DFT results

With r2SCAN meta-GGA, we obtain for Li2Mg5Hf10N16 [R-3m] a mean atomic volume of 11.1 Å3/atom.
Calculations on BaSrBi6 [Fm-3m] with r²SCAN+rVV10 yield a width of the photon-energy interval showing hyperbolic behaviour of 0.00 eV, a CIELAB chroma C*$_{ab}$ of 4, a CIE 1976 lightness (L*) of 89, a color coordinate a* of 1, a color coordinate b* of 4 and a smallest principal plasma frequency ħω_p of 6.40 eV.
With strained cells' stresses (r²SCAN), we obtain for La$_2$AsH$_3$ [P-3m1, trigonal] (temperature: 300, bands: hse06, carriers: holes, doping: 19) a longitudinal modulus M passed to AMSET of 131 GPa.
With r2SCAN meta-GGA, we obtain for Cd(IO3)2 [Pca21] a magnetic moment of 0.00 μB/atom.
Calculations on TeO$_3$ [R-3c, rhombohedral] with r2SCAN meta-GGA yield a highest Γ-point phonon frequency without LO–TO splitting of 847 cm-1, a dominant Raman peak position (120–400 cm⁻¹ window) of 334 cm-1, a Raman scattering efficiency of the strongest peak in the 120–400 cm⁻¹ range of 1212.9 10⁻⁹ per cm and steradian, a total Raman efficiency S$_{tot}$ in the 120–400 cm⁻¹ window without LO lines of 1242.7 10⁻⁹ per cm and steradian and a fraction of the full spectrum's integrated Raman intensity due to the strongest line from 120 to 400 cm⁻¹ of 96 %.
Calculations on Ca$_2$TiO$_4$ [Pbam, orthorhombic] with a calculation of effective masses (r²SCAN on HSE06's structure, without spin-orbit coupling) yield a hole effective mass in the heaviest direction of 4.01 m_0, a vertical energy spacing from the valence band edge to the next band below of 0.31 eV, a closest approach in energy of the next band to the lowest conduction band in the vicinity of the CBM of 0.00 eV and a minimum splitting between the top two valence bands near the VBM of 0.19 eV.
With an independent-particle absorption spectrum (r²SCAN, shifted to HSE06's gap), we obtain for CaMgBeN2 [C2/m] a high-frequency dielectric constant ε$_∞$ in the independent-particle approximation of 4.94, a polarization-dependent absorption edge shift of 0.65 eV and a calculated absorption onset offset E$_{onset}$ − E$_g$ of 0.91 eV.
With phonons alone in r²SCAN, at 300 K, we obtain for RaCaRh$_2$H$_6$ [Fm-3m, cubic] an electron MFP at 300 K from r²SCAN of 8.4 nm.